r2SCAN+rVV10 run on pristine Si(001)(2×1), reaction AlCl3(g) → AlCl2* + Cl* (dissociative adsorption; the two halves go to the two atoms of one dimer) at whichever two nearby dimer atoms give the lowest path (bare Si and bare Si), lateral cell size 2.36 nm² (remark: this method missed its lab check on barriers; the saddle may be that of another motion) finished: barrier height ΔE‡ referenced to the adsorbed reactant state = 0.24 eV, ETS relative to the separated reactants = -1.93 eV, ΔE‡_rev = 0.03 eV
harmonic transition-state theory on rev-vdW-DF2 run on reaction Mo(PhEt)2* → Mo(cyclo[C(CHCH3)CHCHCHCHCH])(PhEt)* + H* on Mo(321) precovered with 0.6 PhEt per nm², 1.67 nm² cell, PhEt: ethylbenzene (remark: this method missed its lab check on clean surfaces' barriers; any barrier to entering the layer is left out; may be too fast, as any rise to the separated fragments isn't counted) finished: log10 of the probability of reaction per impinging gas molecule at 300 °C, provided the layer does not block it = 0.0
HISS run on aluminum nitride (AlN), vacancy–B complex (VN–BAl), spin state with total moment 1 μB for defect charge -2 and 0 μB for defect charge -3, metastable form of the defect at charge -2 (remark: it has rearranged away from the named sites; one charge is never the lowest (negative U); the same atoms are lower as another defect; this method missed its lab check) finished: E(2−/3−) - E_VBM = 5.54 eV, E_CBM - E(2−/3−) = 1.07 eV
r2SCAN+rVV10 run on Ge(001)-(2×1):Cl surface (termination intact outside the sites involved), band of the antisymmetric Si-H stretch of SiH3 bonded to Ge (2 modes per cell) at the reacting site after the step SiH4(g) → SiH3* + H* (at the two atoms of one dimer (bare Ge and bare Ge)), A_cell = 2.6 nm² (remark: the product may have lower forms) finished: position of the band's lowest-lying mode in the harmonic approximation = 2252 1/cm, harmonic wavenumber of the highest mode in the band = 2263 1/cm
DFT (r2SCAN) run on titanium disilicide (TiSi2) (#70), C interstitial defect (C_i), axes labelled so that c > b > a (remark: not checked against measurements) finished: formation energy above that of the most favorable C site, at the Si-rich extreme where the formation energy of a native defect falls to zero = 0.13 eV
LAK on r2SCAN geometries run on amorphous GaZnO_x (Ga/Zn = 1/5), Zn atom (bonded to 4 O; 3.45 Å from the defect) at interstitial H (charge +1; as a hydroxyl; nearest metals Zn at 2.4 Å, Zn at 2.5 Å, Zn at 2.6 Å, Zn at 2.8 Å and Zn at 2.8 Å) (remark: such values missed their lab check; a learned potential made the glass) finished: ⁶⁷Zn quadrupole coupling constant (C_Q) = 36.5 MHz
LAK on r2SCAN geometries run on In-Ga-Zn oxide (amorphous, 3:1:1 metal atomic ratio), O atom (bonded to 3 In; 3.69 Å from the defect) at an O vacancy holding one H (charge +1; as H on metal; the missing O was bonded to 3 In and 1 Zn; nearest metals In at 2.1 Å, In at 2.2 Å, Zn at 2.2 Å, In at 2.4 Å and Ga at 2.9 Å) (remark: such values missed their lab check; a learned potential made the glass) finished: ¹⁷O quadrupole coupling constant (C_Q) = 2.43 MHz
HISS run on Si dangling bond (backed by three O) with added O near the interface of SiO2 on Si0.5Ge0.5(001) strained to Si, distance from interface 2 into the amorphous SiO2: 3.2 Å (remark: one site in one model; the site was built around H, so may be tight; a lower structure may be missing; the passivant also bonds to other atoms; not checked against measurements) finished: binding energy of O relative to a free O atom (positive if bound), charge state -1 before and after binding = 8.27 eV, energy gain upon attaching an isolated oxygen atom with the electron chemical potential at the VBM of Si0.5Ge0.5 = 6.92 eV, binding energy relative to an isolated O atom with the Fermi level at midgap of Si0.5Ge0.5 (positive = bound) = 7.41 eV, energy gain on capture of a neutral O atom from vacuum (Fermi level at the Si0.5Ge0.5 conduction-band minimum, positive if exothermic) = 7.90 eV
detailed balance with unit sticking on optB88-vdW//rev-vdW-DF2 run on HCl* on Al-terminated D0₂₃ (tI16) ZrAl3(110) (remark: the same calculation in rev-vdW-DF2 missed its lab check on binding energies) finished: log₁₀ of the desorption rate coefficient in s⁻¹ at 200 °C = 11.0, log₁₀ of the desorption rate coefficient in s⁻¹ at 300 °C = 11.4, log₁₀ of the desorption rate coefficient in s⁻¹ at 400 °C = 11.6
PBEsol on HSE06 geometries run on β-silicon nitride, Hg substitutional on Si (HgSi), charge -3, spin 1/2, about Cs symmetry, nucleus: N with 3 Si at 1.72 to 1.77 Å, 3.09 Å from the atom with the most spin, mean of 2 alike (remark: this charge is never the stable one) finished: isotropic hyperfine parameter A_iso of ¹⁴N = 2.45 MHz, dipolar hyperfine coupling T of ¹⁴N (A∥ = A_iso + 2T) = 0.83 MHz, ¹⁴N quadrupole coupling constant e²qQ/h = -2.16 MHz, ∫(ρ↑ − ρ↓) dV over the atom's Voronoi cell = 0.021 electrons
PW6B95-D3(BJ)//ωB97X-D3(BJ) run on gas-phase reaction CpRh(C4H6) + CH3CH2OH → Rh(CH2CHCHCH2)(CH3CH2O) + C5H6 (remark: the same calculation in ωB97M-V missed its lab check on transition metals' reaction enthalpies) finished: enthalpy change from reactants to products at 298 K = 175.6 kJ mol⁻¹
r2SCAN+rVV10 on r2SCAN geometries run on Cu (Fm-3m), cleavage through a sheet of Pd on Cu sites in the (100) plane, 3.92 Pd per nm² or 1 per 4 primitive cells of the plane, neutral cell, cut between atomic planes 1.79 Å apart (remark: not checked against measurements) finished: relaxed cleavage energy (sum over both faces) = 4.02 J/m^2
HSE06 on r2SCAN geometries run on In-Ga-Zn oxide (amorphous, 10:1:1 metal atomic ratio), O atom (bonded to 3 In; 3.51 Å from the defect) at an O vacancy holding two H (charge 0; as two H on metals; the missing O was bonded to 2 In and 1 Ga; nearest metals In at 1.8 Å, In at 2.1 Å, Ga at 2.9 Å, In at 3.2 Å and In at 3.5 Å) (remark: such values missed their lab check; a learned potential made the glass) finished: ¹⁷O quadrupole coupling constant (C_Q) = 5.14 MHz
r2SCAN on r2SCAN+rVV10 geometries run on amorphous CaMgSi2O6, one H2 molecule, at one cell's bottleneck, in a ring of 2 Mg, 3 Si and 5 O atoms, centred 2.01 Å from the nearest atom of the undisturbed glass, closest contact H to O 2.16 Å (remark: not checked against measurements; a learned potential made the glass; one of the path's saddles is unconfirmed, so the barrier may be too low) finished: permeation barrier (highest point on the lowest-barrier path through the glass, relative to the free gas) = 0.89 eV, diffusion activation energy ED (maximum along the most favourable pathway through the glass, measured from the most stable site) = 0.85 eV
harmonic transition-state theory on RPBE//rev-vdW-DF2 run on reaction Hf(HN(CH3)2)(N(CH3)2)(NH2)* → Hf(N(CH3)2)(NH2)* + HN(CH3)2* on Hf/N-terminated HfN(100) (remark: the barrier may be too low, as DFT didn't follow the whole path) finished: log10 k_fwd (s⁻¹) at 200 °C = 7.8, log10 k_fwd (s⁻¹) at 300 °C = 8.7, log10 k_fwd (s⁻¹) at 400 °C = 9.4, log10 kb (s⁻¹ per site, unit coverages) at 300 °C = 9.8
harmonic transition-state theory on RPBE//rev-vdW-DF2 run on reaction Ru(Me-amd)2(CO)2* → Ru(Me-amd)(CO)2* + Me-amd* on Ru(0001), Me-amd: N,N'-dimethylacetamidinate (remark: a ligand is bound by another atom than usual; DFT didn't follow the whole path) finished: log10 kb (s⁻¹ per site, unit coverages) at 300 °C = 5.2